Calculated properties

Task: estimate the r2SCAN result for the (10-11) surface of Ta2Mo5 in #166.
Answer: surface energy 3.39 J/m2

Task: estimate the r2SCAN result for the (112) surface of TmPt3Si2 in #74.
Answer: surface energy 1.02 J/m2

Q: What does r2SCAN+rVV10 give for the (01-1) surface of BaBr4 in #2?
A: The surface energy is 0.21 J/m2.

Task: estimate the r2SCAN result for the (101) surface of Zr6Pb2O in #128.
Answer: surface energy 1.06 J/m2

Task: estimate the PBEsol result for the (10-11) surface of Ti2SiC MAX phase.
Answer: surface energy 2.42 J/m2

Q: What does r2SCAN+U give for the (211) surface of CuNiMnO4 in #95?
A: The surface energy is 1.41 J/m2.

Q: What does r2SCAN+rVV10 give for the (101) surface of BaZrTe3 in #62?
A: The surface energy is 0.45 J/m2.

Q: What does r2SCAN give for the (11-3) surface of V4Al5 in #12?
A: The surface energy is 1.75 J/m2.

Q: What does r2SCAN give for the (010) surface of CdGaF5 in C2/c?
A: The surface energy is 0.55 J/m2.

Task: estimate the r2SCAN result for the (001) surface of Ho2RhGe2 in C2/m.
Answer: surface energy 1.22 J/m2

Task: estimate the r2SCAN result for the (116) surface of MgPd5Ag2 in #139.
Answer: surface energy 1.39 J/m2

Q: What does r2SCAN give for the (011) surface of Ca2InN in #63?
A: The surface energy is 0.75 J/m2.

Task: estimate the r2SCAN+rVV10 result for the (110) surface of SrGe2P2 in #105.
Answer: surface energy 0.88 J/m2

Q: What does r2SCAN give for the (100) surface of X1-lanthanum monosilicate?
A: The surface energy is 0.93 J/m2.

Q: What does r2SCAN give for the (100) surface of Ba8In6O17 in #12 (remark: may be polar)?
A: The surface energy is 0.70 J/m2.

Q: What does r2SCAN give for the (100) surface of ZnAs in Pbca?
A: The surface energy is 0.56 J/m2.